DFT results

## interstitial H near the interface of pseudomorphic Si0.5Ge0.5 on Si(001), 6.8 Å into the Si from interface 1, bonded to 2 Si at charge +1, bonded to 1 Si at charge -1
HSE06 results
remark: one site in one model; a metastable level; this method missed its lab check
defect level above the Si₀.₅Ge₀.₅ VBM for a change of charge from +1 to 0 with atoms frozen in the initial-state geometry: 0.45 eV
ionic relaxation energy in charge state 0 after a vertical transition from charge state +1: 0.04 eV
defect level above the Si₀.₅Ge₀.₅ VBM for a change of charge from 0 to +1 with atoms frozen in the initial-state geometry: 0.36 eV
ionic relaxation energy in charge state +1 after a vertical transition from charge state 0: 0.04 eV
ΔQ (+1/0): 0.8 amu^½ Å